Task: estimate the r2SCAN+rVV10 result for a bilayer of H-MoSeTe (Se-Mo-Te from the bottom) in AbA BcB stacking (stacking listed bottom to top, anions in uppercase) (remark: not checked against measurements).
Answer: electrostatic potential step (vacuum above minus below) 1375.3 mV and electron transfer from the lower layer to the upper 6.51 ×10¹² cm⁻²

Task: estimate the DFT-HSE06 result for the B-C pair (BSi–CSi) in 4H-carborundum (ground-state configuration in each charge state) (remark: the pair may not be bound; its two charges lie on unlike sites or axes; not checked against measurements).
Answer: transition level above the valence band top at a hydrostatic volume change of -1.5% (0/-1) 0.799 eV, transition level above the valence band top at a hydrostatic volume change of +1.5% (0/-1) 0.915 eV, transition level above the valence band top at -2% biaxial strain in the (001) plane (0/-1) 0.583 eV, transition level above the valence band top at +2% biaxial strain in the (001) plane (0/-1) 1.004 eV, transition level above the valence band top at -1% strain under uniaxial stress along [100] in the most favourable orientation (0/-1) 0.797 eV and transition level above the valence band top at +1% strain under uniaxial stress along [100] in the most favourable orientation (0/-1) 0.918 eV

Q: What does RPBE-D3//r2SCAN+rVV10 give for SiMe3(NMe2) adsorbed on bare zinc-blende ZnS(110) (molecular adsorption, coverage 0.82 nm⁻²) (remark: the same calculation in r2SCAN+rVV10 missed its lab check)?
A: The adsorption energy (negative if bound) is -1.00 eV.

Q: What does HSE06 on r2SCAN+rVV10 geometries give for Pca2₁ HfO2 with 6.25% Nd on cation sites, compensated by vacancies on 1.56% of O sites ((111) film with ε_xx = ε_yy = 0% in the film plane, one Hf30Nd2O63 SQS supercell, homogeneous reversal, former spacer layers carrying the polarization afterwards and former polar layers acting as spacers) (remark: 4f levels left out)?
A: The calculated band gap (at the transition state) is 5.3 eV.

Task: estimate the r2SCAN+rVV10 result for a polar o-phase (Pca21) Hf0.5Zr0.5O2 (101) film with 8 layers of metal ions and vacuum on both sides (P ∥ c, alt. Hf/Zr planes, 1×2 cell, 1 O²⁻ per 74 Å² relocated from (−) face to (+) face) (remark: not checked against measurements).
Answer: mean cation Bader charge in cation layer 1 (counted from the polarization's positive face) 2.57 e, mean cation Bader charge in cation layer 2 (counted from the polarization's positive face) 2.65 e, mean cation Bader charge in cation layer 3 (counted from the polarization's positive face) 2.66 e, mean cation Bader charge in cation layer 4 (counted from the polarization's positive face) 2.67 e, mean cation Bader charge in cation layer 5 (counted from the polarization's positive face) 2.67 e and mean cation Bader charge in cation layer 6 (counted from the polarization's positive face) 2.67 e

Q: What does RPBE give for Y diffusion along the coincidence interface between Rh (111) and the Al-terminated (0001) face of α-Al2O3 (near-coincidence 3:1 cell, rotated through 30°, Al2O3 layer under -2.2% and -2.2% in-plane strain) (remark: the same calculation in r2SCAN missed its lab check; an idealized interface; the cell's two interfaces act on each other across the thin layer)?
A: The migration barrier of the pair of substitutional Y and a vacancy on Rh sites (along [-101]) is 2.03 eV and the migration barrier of the pair of substitutional Y and a vacancy on Rh sites (along [1-21]) is 2.03 eV.

Task: estimate the binary-encounter-Bethe (BEB) theory on G0W0 levels//ωB97X-D3(BJ) result for gaseous TaCl4(Me-amd) (name: tetrachloro(N,N'-dimethylacetamidinato)tantalum) (remark: not checked against measurements).
Answer: total electron-impact ionization cross section at 70 eV 33.8 Å², total electron-impact ionization cross section at 100 eV 32.6 Å², total electron-impact ionization cross section at 200 eV 25.5 Å², total electron-impact ionization cross section at 500 eV 14.8 Å² and total electron-impact ionization cross section at 1000 eV 8.91 Å²

Q: What does rev-vdW-DF2 give for the band of the bend of OH bonded to three La (the highest in wavenumber of 3 such; one mode per cell) at the reacting site after the step O-H* + HfCl4 → O-HfCl3* + HCl on hydroxylated hexagonal La2O3(0001) at a coverage of 10.0 OH per nm² (1.2 nm² surface cell) (remark: not checked against measurements; one of several forms of this termination; the product may have lower forms)?
A: The infrared intensity (per cell, field normal to the surface) is 0.2 km/mol.

Task: estimate the r2SCAN molecular dynamics result for the recoil ejection of TiH from the surface of initially bare TiN(100), then modified (added H: 11.2 per nm²) (kick along the outward normal to the group TiH as a whole, which has 4 Ti-N and 1 Ti-H bonds to the surface and whose Ti lies 2.67 Å below the highest atom, 0.71 nm² cell at 0 K, one trajectory after a recoil of 8.857 eV).
Answer: greatest force pulling the TiH back 3.74 eV/Å, rise of the TiH at the greatest force 1.27 Å, angle of its flight from the normal (as the TiH comes clear) 36 degrees, kinetic energy of its lateral motion (as the TiH comes clear) 0.17 eV, kinetic energy of its rotation and vibration (as the TiH comes clear) 0.01 eV and kinetic energy of the slab (as the TiH comes clear) 0.67 eV

Task: estimate the r2SCAN ΔSCF on r2SCAN+rVV10 geometries result for a C atom (in C8H21N3Ta; bonded to 2 H, N and C; one of 2 alike) of the adsorbed product of the step N-Ta(NtBu)(NEt2)2* + NH3 → N-Ta(NtBu)(NH2)(NEt2)* + HNEt2 (earlier: Ta(NtBu)(NEt2)3 binds at N-H and loses NEt2 as HNEt2) on β-Si3N4(0001) slab terminated by 6.0 NH2 and 6.0 NH per square nanometer of surface (surface coverage 0.67 nm⁻²) (remark: not checked against measurements; the product may have lower forms).
Answer: core-level C 1s binding-energy shift (relative to C bonded to 2 H, N and C in gaseous Ta(NtBu)(NEt2)3, a mean over 6 such atoms) -0.72 eV, initial-state part of the C 1s shift (relative to C bonded to 2 H, N and C in gaseous Ta(NtBu)(NEt2)3, a mean over 6 such atoms) -0.06 eV and final-state (screening) part of the C 1s shift (relative to C bonded to 2 H, N and C in gaseous Ta(NtBu)(NEt2)3, a mean over 6 such atoms) -0.66 eV

Q: What does G0W0@ωB97X-D3(BJ)//ωB97X-D3(BJ) give for gaseous In(SH) (name: (sulfanyl)indium) (remark: not checked against measurements)?
A: The binding energy of occupied level 2 (counted from the highest, with levels of like energy grouped) is 9.2 eV, the binding energy of occupied level 3 (counted from the highest, with levels of like energy grouped) is 12.1 eV, the binding energy of occupied level 4 (counted from the highest, with levels of like energy grouped) is 13.4 eV, the binding energy of occupied level 5 (counted from the highest, with levels of like energy grouped) is 21.3 eV, the binding energy of occupied level 6 (counted from the highest, with levels of like energy grouped) is 24.6 eV and the binding energy of occupied level 7 (counted from the highest, with levels of like energy grouped) is 24.7 eV.

Task: estimate the DFT-r2SCAN result for an In atom (bonded to 6 O at 2.06 to 2.44 Å) (the lower in coupling of 2 such) in am-In2O3 (pristine structure from quench run 6) (remark: such values missed their lab check, which had only other elements; a learned potential made the glass).
Answer: quadrupole coupling C_Q of ¹¹⁵In -217 MHz and field-gradient asymmetry η 0.56

Q: What does DFT-r2SCAN give for the recoil ejection of H from the surface of diamond(100)-(2×1), with one H on each dimer atom (outermost H atom with 1 H-C bond to the surface, recoil along the outward surface normal, 1.01 nm² cell, 0 K)?
A: The length of its H-C bond to the surface (before the kick) is 1.10 Å and the Bader charge of the kicked H (before the kick) is -0.02 e.

Q: What does PBEsol on HSE06 geometries give for the Ca-Ga pair (CaAl–GaAl) in aluminium nitride (spin-1 center in the +1 charge state, symmetry close to C1)?
A: The net spin on all the Al atoms is 0.03 electrons, the net spin on all the Ca atoms is 0.09 electrons, the net spin on all the Ga atoms is 0.00 electrons and the net spin on all the N atoms is 1.88 electrons.

Q: What does a collision-limit estimate on ωB97M(2)//PBE0-D3(BJ) give for the gas-phase reaction WOCl4(PH3) → WOCl4 + PH3 (remark: not checked against measurements)?
A: The log10 of an upper bound on the high-pressure rate constant in s⁻¹ (200 °C) is 12.0 and the log10 of an upper bound on the high-pressure rate constant in s⁻¹ (300 °C) is 12.9.

Q: What does HSE06 on r2SCAN geometries give for an O atom (of a hydroxyl; neighbours Ga at 1.87 Å (which has 4 O), Zn at 2.06 Å (4 O), Ga at 2.32 Å (6 O); H at 0.979 Å; 0.98 Å from the defect) at an O vacancy holding two H (charge +2; as one H on metal and a hydroxyl; the missing O was bonded to 2 Ga and 1 Zn; nearest metals Ga at 1.7 Å, Zn at 2.0 Å, Ga at 2.5 Å, Zn at 2.9 Å and Ga at 3.1 Å) in Ga-Zn-O in the amorphous phase (Ga:Zn at. ratio 2:1) (remark: such values missed their lab check; a learned potential made the glass; includes a lasting rearrangement of the glass)?
A: The quadrupole coupling C_Q of ¹⁷O is -5.75 MHz and the field-gradient asymmetry η is 0.42.